Computed values

Task: estimate the PBE0-D3(BJ) result for the gas-phase reaction Zn(MeCp)2 → Zn(MeCp) + MeCp.
Answer: shortest Zn-C distance to the leaving ligand in the reactant 1.973 Å, longest Zn-C distance to the leaving ligand in the reactant 3.294 Å, total Wiberg-Mayer bond order to the leaving ligand 0.67, relaxed force constant of the bond that breaks 187 N/m, Bader charge on the leaving ligand in the reactant -0.45 e and electronic dissociation energy to unrelaxed fragments 293 kJ/mol